First-principles data

SiO2/Si(001) (model 4), Si atom (bonded to 3 Si at 2.33 to 2.36 Å; 0.0 Å from the defect's centre; 1.1 Å into the Si from the interface) at a Si dangling bond (backed by three Si, a centre of the Pb family) (charge -1; 1.1 Å into the Si from the interface) in a stack
functional: HSE06
remark: one small model of the interface
q_Si (IAO, ground state): -0.40 e